Computed values

DFT-LDA run on Ge2Si5C5 (space group P3m1), substitutional gallium impurity at the silicon site (site 3 of 5), site fraction 1/20 (remark: doubtful: it includes the strain energy of another functional's geometry) finished: substitution energy = -0.2 eV
DFT (PBEsol) run on ordered CuTe0.25Se0.25S0.5 (space group P1) finished: formation energy = 0.0 eV per atom